Simulation summary

r2SCAN with spin–orbit coupling gives positive charge carriers (holes) in monoclinic NaSb (P2_1/c, no. 14) (remark: The undoped crystal's own electrons and holes change the coefficient by 10 μV/K or more up to 10¹⁸ per cm³ at 600 K and up to 10¹⁹ at 900 K, and the second set's often at heavier doping and lower temperature too. Those values, of which some even have their sign reversed, hang on the gap, and on giving electrons and holes the same relaxation time. r2SCAN usually makes a gap too narrow. HSE06 gives these bands a gap of 0.89 eV) a thermoelectric power at 300 K and a carrier density of 1e+18 cm⁻³ of 566 uV/K, a thermoelectric power at 300 K and a carrier density of 1e+19 cm⁻³ of 369 uV/K, a thermoelectric power at 300 K and a carrier density of 1e+20 cm⁻³ of 189 uV/K and a thermoelectric power at 300 K and a carrier density of 1e+21 cm⁻³ of 66 uV/K.

r2SCAN with spin–orbit coupling gives positive charge carriers (holes) in orthorhombic CuO3Y (Pbcm, no. 57) (remark: The undoped crystal's own electrons and holes change the coefficient by 10 μV/K or more up to 10¹⁸ per cm³ at 900 K, and the second set's often at heavier doping and lower temperature too. Those values hang on the gap, and on giving electrons and holes the same relaxation time. r2SCAN usually makes a gap too narrow. HSE06 gives these bands a gap of 2.53 eV) a thermoelectric power at 300 K and a carrier density of 1e+18 cm⁻³ of 616 uV/K, a thermoelectric power at 300 K and a carrier density of 1e+19 cm⁻³ of 419 uV/K, a thermoelectric power at 300 K and a carrier density of 1e+20 cm⁻³ of 233 uV/K and a thermoelectric power at 300 K and a carrier density of 1e+21 cm⁻³ of 96 uV/K.

r2SCAN with spin–orbit coupling gives electrons in the conduction band of tetragonal HgSnTe4Tl2 (I-42m, no. 121) (remark: The undoped crystal's own electrons and holes change the coefficient by 10 μV/K or more up to 10¹⁸ per cm³ at 300 K, up to 10¹⁹ at 600 K and up to 10¹⁹ at 900 K, and the second set's often at heavier doping and lower temperature too. Those values hang on the gap, and on giving electrons and holes the same relaxation time. r2SCAN usually makes a gap too narrow. HSE06 gives these bands a gap of 0.38 eV) a thermoelectric power at 300 K and a carrier density of 1e+18 cm⁻³ of -346 uV/K, a thermoelectric power at 300 K and a carrier density of 1e+19 cm⁻³ of -186 uV/K, a thermoelectric power at 300 K and a carrier density of 1e+20 cm⁻³ of -61 uV/K and a thermoelectric power at 300 K and a carrier density of 1e+21 cm⁻³ of -38 uV/K.

HSE06 with spin–orbit coupling predicts that electrons in the conduction band of β-magnesium molybdate has a thermoelectric power at 300 K and a carrier density of 1e+18 cm⁻³ of -659 uV/K, a thermoelectric power at 300 K and a carrier density of 1e+19 cm⁻³ of -461 uV/K, a thermoelectric power at 300 K and a carrier density of 1e+20 cm⁻³ of -267 uV/K and a thermoelectric power at 300 K and a carrier density of 1e+21 cm⁻³ of -100 uV/K.

HSE06 with spin–orbit coupling predicts that electrons in the conduction band of monoclinic calcium pyroniobate (Ca2Nb2O7) (C2/m, no. 12) has a thermoelectric power at 300 K and a carrier density of 1e+18 cm⁻³ of -737 uV/K, a thermoelectric power at 300 K and a carrier density of 1e+19 cm⁻³ of -538 uV/K, a thermoelectric power at 300 K and a carrier density of 1e+20 cm⁻³ of -340 uV/K and a thermoelectric power at 300 K and a carrier density of 1e+21 cm⁻³ of -142 uV/K.

r2SCAN with spin–orbit coupling gives electrons in Cs2NaGaF6 (R-3m) a thermoelectric power at 300 K and a carrier density of 1e+18 cm⁻³ of -404 uV/K, a thermoelectric power at 300 K and a carrier density of 1e+19 cm⁻³ of -213 uV/K and a thermoelectric power at 300 K and a carrier density of 1e+20 cm⁻³ of -68 uV/K.

r2SCAN with spin–orbit coupling gives positive charge carriers (holes) in takedaite (tricalcium diborate) a thermoelectric power at 300 K and a carrier density of 1e+18 cm⁻³ of 665 uV/K, a thermoelectric power at 300 K and a carrier density of 1e+19 cm⁻³ of 466 uV/K, a thermoelectric power at 300 K and a carrier density of 1e+20 cm⁻³ of 270 uV/K and a thermoelectric power at 300 K and a carrier density of 1e+21 cm⁻³ of 96 uV/K.

HSE06 with spin–orbit coupling predicts that positive charge carriers (holes) in monoclinic AuBiOS (C2/m, no. 12) has a thermoelectric power at 300 K and a carrier density of 1e+18 cm⁻³ of 114 uV/K, a thermoelectric power at 300 K and a carrier density of 1e+19 cm⁻³ of 205 uV/K, a thermoelectric power at 300 K and a carrier density of 1e+20 cm⁻³ of 90 uV/K and a thermoelectric power at 300 K and a carrier density of 1e+21 cm⁻³ of 26 uV/K.

HSE06 with spin–orbit coupling predicts that electrons in the conduction band of rhombohedral AgF7Y2 (R-3m, no. 166) has a thermoelectric power at 300 K and a carrier density of 1e+18 cm⁻³ of -480 uV/K, a thermoelectric power at 300 K and a carrier density of 1e+19 cm⁻³ of -285 uV/K, a thermoelectric power at 300 K and a carrier density of 1e+20 cm⁻³ of -117 uV/K and a thermoelectric power at 300 K and a carrier density of 1e+21 cm⁻³ of -19 uV/K.

r2SCAN with spin–orbit coupling gives positive charge carriers (holes) in trigonal LaO6PtSb (P312, no. 149) (remark: The holes are so heavy that they may hop rather than move in bands, which the calculation assumes) a thermoelectric power at 300 K and a carrier density of 1e+18 cm⁻³ of 782 uV/K, a thermoelectric power at 300 K and a carrier density of 1e+19 cm⁻³ of 584 uV/K, a thermoelectric power at 300 K and a carrier density of 1e+20 cm⁻³ of 386 uV/K and a thermoelectric power at 300 K and a carrier density of 1e+21 cm⁻³ of 197 uV/K.

HSE06 with spin–orbit coupling predicts that positive charge carriers (holes) in tetragonal GeIn2N4Zn (I-42m, no. 121) has a thermoelectric power at 300 K and a carrier density of 1e+18 cm⁻³ of 586 uV/K, a thermoelectric power at 300 K and a carrier density of 1e+19 cm⁻³ of 390 uV/K, a thermoelectric power at 300 K and a carrier density of 1e+20 cm⁻³ of 212 uV/K and a thermoelectric power at 300 K and a carrier density of 1e+21 cm⁻³ of 95 uV/K.

r2SCAN with spin–orbit coupling predicts that positive charge carriers (holes) in trigonal SeTeZn2 (P3m1, no. 156) (remark: The undoped crystal's own electrons and holes change the coefficient by 10 μV/K or more up to 10¹⁸ per cm³ at 900 K, and the second set's often at heavier doping and lower temperature too. Those values hang on the gap, and on giving electrons and holes the same relaxation time. r2SCAN usually makes a gap too narrow. HSE06 gives these bands a gap of 1.21 eV) has a thermoelectric power at 300 K and a carrier density of 1e+18 cm⁻³ of 387 uV/K, a thermoelectric power at 300 K and a carrier density of 1e+19 cm⁻³ of 201 uV/K, a thermoelectric power at 300 K and a carrier density of 1e+20 cm⁻³ of 74 uV/K and a thermoelectric power at 300 K and a carrier density of 1e+21 cm⁻³ of 25 uV/K.

HSE06 with spin–orbit coupling gives electrons in the conduction band of chalcopyrite BCuSe2 a thermoelectric power at 300 K and a carrier density of 1e+18 cm⁻³ of -381 uV/K, a thermoelectric power at 300 K and a carrier density of 1e+19 cm⁻³ of -193 uV/K, a thermoelectric power at 300 K and a carrier density of 1e+20 cm⁻³ of -72 uV/K and a thermoelectric power at 300 K and a carrier density of 1e+21 cm⁻³ of -35 uV/K.

HSE06 with spin–orbit coupling gives positive charge carriers (holes) in monoclinic AlMgO5P (P2_1/c, no. 14) (remark: The holes are so heavy that they may hop rather than move in bands, which the calculation assumes) a thermoelectric power at 300 K and a carrier density of 1e+18 cm⁻³ of 732 uV/K, a thermoelectric power at 300 K and a carrier density of 1e+19 cm⁻³ of 534 uV/K, a thermoelectric power at 300 K and a carrier density of 1e+20 cm⁻³ of 336 uV/K and a thermoelectric power at 300 K and a carrier density of 1e+21 cm⁻³ of 140 uV/K.

HSE06 with spin–orbit coupling gives electrons in the conduction band of orthorhombic InP5 (Pmc2_1, no. 26) a thermoelectric power at 300 K and a carrier density of 1e+18 cm⁻³ of -456 uV/K, a thermoelectric power at 300 K and a carrier density of 1e+19 cm⁻³ of -264 uV/K, a thermoelectric power at 300 K and a carrier density of 1e+20 cm⁻³ of -104 uV/K and a thermoelectric power at 300 K and a carrier density of 1e+21 cm⁻³ of -59 uV/K.

HSE06 with spin–orbit coupling gives electrons in the conduction band of stillwellite-type strontium boroarsenate a thermoelectric power at 300 K and a carrier density of 1e+18 cm⁻³ of -407 uV/K, a thermoelectric power at 300 K and a carrier density of 1e+19 cm⁻³ of -216 uV/K and a thermoelectric power at 300 K and a carrier density of 1e+20 cm⁻³ of -70 uV/K.

HSE06 with spin–orbit coupling predicts that electrons in CdSc2S4 (Fd-3m) has a thermoelectric power at 300 K and a carrier density of 1e+18 cm⁻³ of -341 uV/K, a thermoelectric power at 300 K and a carrier density of 1e+19 cm⁻³ of -159 uV/K and a thermoelectric power at 300 K and a carrier density of 1e+20 cm⁻³ of -46 uV/K.

r2SCAN with spin–orbit coupling gives electrons in the conduction band of tetragonal Cu2GeMgTe4 (I-42m, no. 121) (remark: The undoped crystal's own electrons and holes change the coefficient by 10 μV/K or more up to 10¹⁸ per cm³ at 300 K, up to 10¹⁹ at 600 K and up to 10²⁰ at 900 K, and the second set's often at heavier doping and lower temperature too. Those values hang on the gap, and on giving electrons and holes the same relaxation time. r2SCAN usually makes a gap too narrow. HSE06 gives these bands a gap of 0.71 eV) a thermoelectric power at 300 K and a carrier density of 1e+18 cm⁻³ of -401 uV/K, a thermoelectric power at 300 K and a carrier density of 1e+19 cm⁻³ of -228 uV/K, a thermoelectric power at 300 K and a carrier density of 1e+20 cm⁻³ of -82 uV/K and a thermoelectric power at 300 K and a carrier density of 1e+21 cm⁻³ of -36 uV/K.

r2SCAN with spin–orbit coupling gives electrons in the conduction band of tetragonal Ba4BiOSb (I4mm, no. 107) (remark: The undoped crystal's own electrons and holes change the coefficient by 10 μV/K or more up to 10¹⁸ per cm³ at 900 K, and the second set's often at heavier doping and lower temperature too. Those values hang on the gap, and on giving electrons and holes the same relaxation time. r2SCAN usually makes a gap too narrow. HSE06 gives these bands a gap of 0.70 eV) a thermoelectric power at 300 K and a carrier density of 1e+18 cm⁻³ of -328 uV/K, a thermoelectric power at 300 K and a carrier density of 1e+19 cm⁻³ of -150 uV/K, a thermoelectric power at 300 K and a carrier density of 1e+20 cm⁻³ of -45 uV/K and a thermoelectric power at 300 K and a carrier density of 1e+21 cm⁻³ of -35 uV/K.

HSE06 with spin–orbit coupling gives positive charge carriers (holes) in orthorhombic CsHO8P2Zn2 (Cmce, no. 64) (remark: The holes are so heavy that they may hop rather than move in bands, which the calculation assumes) a thermoelectric power at 300 K and a carrier density of 1e+18 cm⁻³ of 746 uV/K, a thermoelectric power at 300 K and a carrier density of 1e+19 cm⁻³ of 548 uV/K, a thermoelectric power at 300 K and a carrier density of 1e+20 cm⁻³ of 352 uV/K and a thermoelectric power at 300 K and a carrier density of 1e+21 cm⁻³ of 169 uV/K.

HSE06 with spin–orbit coupling gives holes in Ba3BiN (P63/mmc) a thermoelectric power at 300 K and a carrier density of 1e+18 cm⁻³ of 367 uV/K, a thermoelectric power at 300 K and a carrier density of 1e+19 cm⁻³ of 182 uV/K, a thermoelectric power at 300 K and a carrier density of 1e+20 cm⁻³ of 59 uV/K and a thermoelectric power at 300 K and a carrier density of 1e+21 cm⁻³ of 25 uV/K.

HSE06 with spin–orbit coupling gives positive charge carriers (holes) in tetragonal CrMg2N4Zn (I-42m, no. 121) a thermoelectric power at 300 K and a carrier density of 1e+18 cm⁻³ of 710 uV/K, a thermoelectric power at 300 K and a carrier density of 1e+19 cm⁻³ of 512 uV/K, a thermoelectric power at 300 K and a carrier density of 1e+20 cm⁻³ of 316 uV/K and a thermoelectric power at 300 K and a carrier density of 1e+21 cm⁻³ of 133 uV/K.

r2SCAN with spin–orbit coupling gives holes in HfTi2Ni4As4 (Pm) (remark: The undoped crystal's own electrons and holes change the coefficient by 10 μV/K or more up to 10²⁰ per cm³ at 300 K, up to 10²¹ at 600 K and up to 10²¹ at 900 K, and the second set's often at heavier doping and lower temperature too. Those values, of which some even have their sign reversed, hang on the overlap, and on giving electrons and holes the same relaxation time. r2SCAN can close a real gap. HSE06 gives these bands no gap) a thermoelectric power at 300 K and a carrier density of 1e+18 cm⁻³ of -4 uV/K, a thermoelectric power at 300 K and a carrier density of 1e+19 cm⁻³ of -3 uV/K, a thermoelectric power at 300 K and a carrier density of 1e+20 cm⁻³ of 2 uV/K and a thermoelectric power at 300 K and a carrier density of 1e+21 cm⁻³ of 27 uV/K.

r2SCAN with spin–orbit coupling gives positive charge carriers (holes) in rhombohedral LiS2Y (R-3m, no. 166) a thermoelectric power at 300 K and a carrier density of 1e+18 cm⁻³ of 574 uV/K, a thermoelectric power at 300 K and a carrier density of 1e+19 cm⁻³ of 376 uV/K, a thermoelectric power at 300 K and a carrier density of 1e+20 cm⁻³ of 179 uV/K and a thermoelectric power at 300 K and a carrier density of 1e+21 cm⁻³ of 52 uV/K.

HSE06 with spin–orbit coupling predicts that holes in ZrTe3 (P21/m) has a thermoelectric power at 300 K and a carrier density of 1e+18 cm⁻³ of -22 uV/K, a thermoelectric power at 300 K and a carrier density of 1e+19 cm⁻³ of -22 uV/K, a thermoelectric power at 300 K and a carrier density of 1e+20 cm⁻³ of -24 uV/K and a thermoelectric power at 300 K and a carrier density of 1e+21 cm⁻³ of -39 uV/K.

HSE06 with spin–orbit coupling predicts that positive charge carriers (holes) in monoclinic C8H8BF2LiN2O4 (P2_1/m, no. 11) (remark: The holes are so heavy that they may hop rather than move in bands, which the calculation assumes) has a thermoelectric power at 300 K and a carrier density of 1e+18 cm⁻³ of 754 uV/K, a thermoelectric power at 300 K and a carrier density of 1e+19 cm⁻³ of 556 uV/K, a thermoelectric power at 300 K and a carrier density of 1e+20 cm⁻³ of 357 uV/K and a thermoelectric power at 300 K and a carrier density of 1e+21 cm⁻³ of 156 uV/K.

r2SCAN with spin–orbit coupling gives positive charge carriers (holes) in tetragonal potassium tetrafluoroaurate (KAuF4) (I4/mcm, no. 140) (remark: The holes are so heavy that they may hop rather than move in bands, which the calculation assumes) a thermoelectric power at 300 K and a carrier density of 1e+18 cm⁻³ of 813 uV/K, a thermoelectric power at 300 K and a carrier density of 1e+19 cm⁻³ of 614 uV/K, a thermoelectric power at 300 K and a carrier density of 1e+20 cm⁻³ of 416 uV/K and a thermoelectric power at 300 K and a carrier density of 1e+21 cm⁻³ of 220 uV/K.

HSE06 with spin–orbit coupling gives holes in BaAgNbS4 (P21/m) a thermoelectric power at 300 K and a carrier density of 1e+18 cm⁻³ of 589 uV/K, a thermoelectric power at 300 K and a carrier density of 1e+19 cm⁻³ of 392 uV/K, a thermoelectric power at 300 K and a carrier density of 1e+20 cm⁻³ of 207 uV/K and a thermoelectric power at 300 K and a carrier density of 1e+21 cm⁻³ of 79 uV/K.

HSE06 with spin–orbit coupling gives electrons in LiTa3O8 (C2/c) a thermoelectric power at 300 K and a carrier density of 1e+18 cm⁻³ of -595 uV/K, a thermoelectric power at 300 K and a carrier density of 1e+19 cm⁻³ of -397 uV/K, a thermoelectric power at 300 K and a carrier density of 1e+20 cm⁻³ of -207 uV/K and a thermoelectric power at 300 K and a carrier density of 1e+21 cm⁻³ of -58 uV/K.

HSE06 with spin–orbit coupling gives electrons in the conduction band of monoclinic CaF7Nb (P2_1/m, no. 11) (remark: The electrons are so heavy that they may hop rather than move in bands, which the calculation assumes) a thermoelectric power at 300 K and a carrier density of 1e+18 cm⁻³ of -800 uV/K, a thermoelectric power at 300 K and a carrier density of 1e+19 cm⁻³ of -602 uV/K, a thermoelectric power at 300 K and a carrier density of 1e+20 cm⁻³ of -404 uV/K and a thermoelectric power at 300 K and a carrier density of 1e+21 cm⁻³ of -207 uV/K.

r2SCAN with spin–orbit coupling predicts that electrons in the conduction band of orthorhombic BHNa2O3 (Pnma, no. 62) has a thermoelectric power at 300 K and a carrier density of 1e+18 cm⁻³ of -410 uV/K, a thermoelectric power at 300 K and a carrier density of 1e+19 cm⁻³ of -219 uV/K and a thermoelectric power at 300 K and a carrier density of 1e+20 cm⁻³ of -71 uV/K.

r2SCAN with spin–orbit coupling predicts that holes in CdZnTeSe (Cc) has a thermoelectric power at 300 K and a carrier density of 1e+18 cm⁻³ of 421 uV/K, a thermoelectric power at 300 K and a carrier density of 1e+19 cm⁻³ of 240 uV/K, a thermoelectric power at 300 K and a carrier density of 1e+20 cm⁻³ of 115 uV/K and a thermoelectric power at 300 K and a carrier density of 1e+21 cm⁻³ of 38 uV/K.